Al4YMg (No. 164), (10-10) slab, 14.3-Å-thick slab
functional: HSEsol
remark: doubtful: it includes the strain energy of another functional's geometry
surface energy: 1.15 J/m²

VIr8Ni2 (C2/m), (100) surface, 19.5 Å film
functional: vdW-DF2
remark: doubtful: it includes the strain energy of another functional's geometry
surface energy: 2.31 J/m²